DFT results

the first intermediate in the aqueous cleavage of the Si-Ge bond of SiH2(GeH3)-GeH3 (a cluster model of SiGe) by HO2⁻ (keeping its O-O bond) (3 further explicit waters, etchant at 1 mol/L, associative path; at this point: adduct) was studied in B3LYP-D4/C-PCM, where its silicon–germanium separation along the bond to the leaving group equals 2.586 Å, its length of the new Si-O bond equals 1.847 Å and its entering group–reaction centre–leaving group bond angle equals 177 degrees.
the second transition state for cleavage of the Si–Ge bond in the SiGe cluster model SiF₃-GeH₃ by HF₂⁻ in water (3 further explicit waters, etchant at 1 mol/L, associative path; at this point: Si-F forms and H transfer) was studied in B3LYP-D4/C-PCM, where its silicon–germanium separation along the bond to the leaving group equals 2.408 Å, its unsigned wavenumber of the imaginary mode equals 151 cm-1, its silicon–fluorine separation along the forming bond equals 2.373 Å and its angle between the incoming and leaving groups at the reaction center equals 79 degrees.
Within B3LYP-D4/C-PCM, the second transition state for Si–Ge bond breaking in SiGe etching by liquid water (cluster model Si(SiH₃)₂(OH)-GeH₃) (3 further explicit waters, in pure water, direct path with no adduct; at this point: H transfer) is found to have a silicon–germanium separation along the bond to the leaving group of 4.154 Å and an unsigned wavenumber of the imaginary mode of 853 cm-1.
the first intermediate in the aqueous cleavage of the Si-Ge bond of Si(GeH3)(OH)2-GeH3 (a cluster model of SiGe) by HO2⁻ (keeping its O-O bond) (3 further explicit waters, etchant at 1 mol/L, associative path; at this point: adduct) was studied in B3LYP-D4/C-PCM, where its silicon–germanium separation along the bond to the leaving group equals 2.515 Å.